Ba8Cu3In4N5 (Immm): calculated and measured properties

Density: measured: 5.941 g/cm³ (orthorhombic, single crystal, from X-ray cell) | calculated: r2SCAN+rVV10 6.08 g/cm³